DFT results

According to r2SCAN, niobium impurity atoms dissolved in tantalum monocarbide [Fm-3m, No. 225] (Δμi ≤ 0 and vacancy E_f ≥ 0 as the only bounds on the rich limits, no limits from other compounds) (remark: not checked against measurements) has an equilibrium interstitial diffusion activation energy Q in the Ta-rich limit, measured from its lowest-energy site of 12.99 eV and an equilibrium interstitial diffusion activation energy Q in the C-rich limit, measured from its lowest-energy site of 13.62 eV.
According to DD-r2SCAN, a Ru-on-Si substitution (Ru(Si)) in 3C-carborundum [F-43m, No. 216] (total magnetic moment 1 μB for q = +1 and 0 μB for q = 0) (remark: such values missed their lab check) has a PL band width W(0 K) for electron capture by the +1 state of 0.34 eV and an emission linewidth at 0 K for hole capture by the 0 charge state of 0.34 eV.
According to PBEsol ΔSCF on r2SCAN+rVV10 geometries, an N atom (in C10H24N3W; bonded to C and W, and to Al of the surface) of reacted W(NtBu)2(NMe2)2 (split into C10H24N3W (on Al and N) and C2H6N (on Al)) on pristine AlN (10-10) facet (coverage 0.59 × 10¹⁴ cm⁻²) (remark: not checked against measurements; other products may be lower) has a core-level N 1s binding-energy shift (relative to N bonded to C and W in gaseous W(NtBu)2(NMe2)2) of 0.48 eV.
At the r2SCAN level, an O atom (bonded to 1 Ga and 2 Zn; to 1 Ga and 3 Zn without the defect; 3.04 Å from the defect) at interstitial H (charge +1; as a hydroxyl; nearest metals Zn at 2.5 Å, Zn at 2.6 Å, Zn at 2.6 Å, Zn at 2.7 Å and Zn at 2.7 Å) in amorphous Ga-Zn-O with Ga:Zn = 1:5 (remark: not checked against measurements; a learned potential made the glass; includes a lasting rearrangement of the glass; without the cell's charged background, about 0.2 eV higher per unit of positive charge; with the core hole its sign may differ) shows an O 1s binding energy shift in the initial-state approximation, relative to the O mean in the pristine film of 0.63 eV and an initial-state O 1s core-level binding energy shift relative to the same atom in the defect-free structure of -0.16 eV.